Ru3Ti (P63/mmc, #194) by r2SCAN → average volume per atom 14.0 Å3/atom
CdBa2Se2F2 (P-4m2, #115) by PET-MAD-S 1.6 (machine-learned potential) → average volume per atom 25.1 Å3/atom